Computed values

* sinoite (N$_2$OSi$_2$), B substitutional on Si neighboring a F substitutional on O, charge -1, spin 1/2, about C1 symmetry, nucleus: Si with 1 F at 1.69 Å and 3 N at 1.79 to 1.91 Å, with the most spin: HSE (remark: this charge is never the stable one; the isotropic part lacks core polarization) isotropic hyperfine constant a(²⁹Si) -1017 MHz, A$_{dip}$(²⁹Si) (A∥ = A$_{iso}$ + 2A_dip) -44.6 MHz
* HO$_2$⁻ oxidation of the Si-Si bond in SiH$_3$-SiH$_3$, a cluster model of silicon, in water, 2 additional explicit water molecules, 1 M etchant, stepwise oxidation: LC-ωPBE-D3(BJ)/SMD//B3LYP-D4 (remark: this method missed its lab check; the change with temperature is unreliable) log10 of the Eyring rate constant per bond (s⁻¹) at 80 °C and 1 M etchant -1.1
* the reaction Si(CH3)3(N(C(CH3)(NCH3))(CH3))* → Si(CH3)2(N(C(CH3)(NCH3))(CH3))* + CH3* on Co(0001): optB88-vdW//rev-vdW-DF2 (remark: not checked against measurements) reaction energy E$_{rxn}$, non-interacting separate adsorbates -0.66 eV
* Si$_{0.5}$Ge$_{0.5}$(100)-(2×1) slab whose dimer atoms each carry one H, B atom (in BCl2; bonded to 2 Cl, and to Si of the surface) of the adsorbed product of the step Si-H* + BCl3 → Si-BCl2* + HCl, coverage = 0.82/nm2: r2SCAN+rVV10 (remark: one random arrangement of the alloy; the product may have lower forms) bond length d(B-Cl) 1.75 angstrom, bond length between adsorbate B and surface Si 2.00 angstrom, height above the topmost non-hydrogen atom of the adsorbate-free surface 1.8 angstrom